Calculated properties

According to PET-MAD-S 1.6 (machine-learned potential), ordered BaScAuTe2.5Se0.5 (Pm) has an E_f of -1.39 eV per atom.